DFT results

According to r2SCAN meta-GGA, Sn-substituted GaAs (F-43m, 3.12% Sn occupancy on the Ga site, 6.9×10²⁰ cm⁻³) (periodic neutral impurities, r2SCAN lattice of the undoped host, spin-orbit coupling neglected) (remark: not checked against measurements) has an energy of the L valley above the CBM (undoped) of 0.409 eV and a change in L-valley energy upon doping, measured from the conduction band edge of 0.002 eV.

At the r2SCAN meta-GGA level, In-substituted SiGe (F-43m, 3.7% In occupancy on the Si site, 8.7×10²⁰ cm⁻³) (atomically ordered alloy, neutral dopants on a regular lattice, r2SCAN cell of the dopant-free crystal, SOC off) (remark: not checked against measurements) shows an energy of the L valley above the CBM (undoped) of 0.421 eV and a change in L-valley energy upon doping, measured from the conduction band edge of 0.006 eV.

At the TASK on r2SCAN geometries level, Sn-substituted GaAs (F-43m, 3.7% Sn occupancy on the Ga site, 8.1×10²⁰ cm⁻³) (periodic neutral impurities, r2SCAN lattice of the undoped host, spin-orbit coupling neglected) (remark: not checked against measurements) shows an energy of the L valley above the CBM (undoped) of 0.337 eV and a change in L-valley energy upon doping, measured from the conduction band edge of 0.013 eV.

According to LAK on r2SCAN geometries, C-substituted SiGe (F-43m, 1.56% C occupancy on the Si site, 3.7×10²⁰ cm⁻³) (atomically ordered alloy, neutral dopants on a regular lattice, r2SCAN cell of the dopant-free crystal, SOC off) (remark: not checked against measurements) has an energy of the L valley above the CBM (undoped) of 0.451 eV and a change in L-valley energy upon doping, measured from the conduction band edge of -0.010 eV.